Calculated properties

HfSe5 [#63] by r2SCAN+rVV10 → V/N 26.0 A^3/atom
ScPd6Bi [#225], neutral palladium vacancy (V_Pd) by r2SCAN meta-GGA → net moment change per monovacancy (ΔM_vac) 0.00 μ_B
rhombohedral antimony selenide by derived from HSE06, and from the study of doping limits (r2SCAN+rVV10, against HSE06's band edges) → energy difference between the n-type and p-type doping limits 0.74 eV
hexagonal gallium(III) sulfide, antimony substituting for sulfur (Sb_S) by the study of a defect (r2SCAN, against HSE06's band edges) → ΔHf of the defect at EF = E_VBM + Eg/2 in its most favorable growth limit 1.24 eV
Gd16Bi15AlO48 [#146] by r2SCAN meta-GGA → bulk modulus K 74 GPa
ScInTe3 [#160] by HSE06+D3 → V/N 31.0 A^3/atom
Cd2Si2AsP3 [#5] by HSE06 hybrid DFT → calculated direct gap Eg^dir 1.91 eV, calculated energy gap including spin-orbit interaction 1.89 eV
ordered inverse spinel zinc orthotitanate by HSE06 hybrid DFT → minimum direct CB1–CB2 splitting near the CBM (HSE06, up to 5 eV) 0.30 eV
RbCu3TiSe4 [#215] by r2SCAN+rVV10 → mass density 4.64 g cm⁻³, energy above the convex hull of competing phases 169 meV per atom, cohesive energy Ec 3.89 eV/atom
CaAg2Se2 [#164] by G0W0 with spin-orbit coupling → calculated band gap Eg 1.58 eV
Y12Cu5Bi [Immm], (011) surface by r2SCAN meta-GGA (remark: perhaps lowered by a distortion) → surface energy γ 1.03 J m⁻²
Ca3Pd6Bi5 [Immm] by r2SCAN meta-GGA → modulus of rigidity 23 GPa, modulus of elasticity 62 GPa
Ti4N [#10] by r2SCAN meta-GGA → total magnetic moment per atom 0.00 μB per atom
Bi2SbS4Br [#12] by r2SCAN+rVV10 → modulus of rigidity 29 GPa, modulus of elasticity 72 GPa
V2Cr3Si3 [Ibam], (031) surface by r2SCAN meta-GGA → surface energy γ 2.24 J m⁻²
YAG (Y3Al5O12) [Ia-3d] by r2SCAN meta-GGA → bulk modulus K 187 GPa; vs lab value: bulk modulus 185 GPa (garnet, single crystal)
Ba24NiMo7O48 [#1] by r2SCAN meta-GGA (remark: the magnetic order is undecided) → largest atomic magnetic moment 0.47 μ_B, μ0M 0.02 T, E(lowest non-FM order) − E(FM) 0.0 meV per magnetic atom
ScGaN2 [#26] by a search for surface states (r2SCAN) (remark: may differ on a face or cut of like energy) → calculated band gap narrowing due to unoccupied surface states 0.34 eV, calculated energy by which filled surface states extend into the bandgap 0.20 eV, calculated total in-gap energy width of surface states 0.54 eV
Zr2CH [P3m1] by r2SCAN meta-GGA → formation energy from the elements -0.82 eV/atom
AlV3O9(1 0 0) surface [#15] by PET-MAD → E_ads(CH4, molecular) (MLIP energies and geometries) -0.35 eV
ditantalum nitride (Ta2N) [#162] by DFT (PBEsol) → total magnetic moment per atom 0.00 μB per atom
BeSiP2(1 1 0) surface [#122] by the study of adsorption in HSE06 (starting from r2SCAN's structures) → HSE06 adsorption energy of CO -0.66 eV
Ni5Pt6 [P1] by r2SCAN meta-GGA → mass density 16.38 g cm⁻³, energy above the convex hull of competing phases 48 meV per atom, cohesive energy Ec 5.30 eV/atom, total density of states (TDOS) at EF 0.79 per eV per atom
Ni5Ga3(1 3 0) surface [#65], ISPIN = 1 by r2SCAN meta-GGA → surface energy γ 1.85 J m⁻²